Calculated properties

| formula | case | method | remark | ²⁹Si isotropic hyperfine coupling constant [MHz] | axial spin-dipolar term b of the ²⁹Si A-tensor (A∥ = a_iso + 2b) [MHz] |
|---|---|---|---|---|---|
| silicon (Si) | (C_i + Sn_Si) complex, charge +1, spin 1/2, about Cs symmetry, nucleus: Si with 1 C at 1.82 Å and 3 Si at 2.34 to 2.40 Å, 1.82 Å from the atom with the most spin | r²SCAN on HSE06 geometries | sensitive to the k-mesh; rough, as it's sensitive to the k-mesh; the isotropic part lacks core polarization | 25.6 | -1.16 |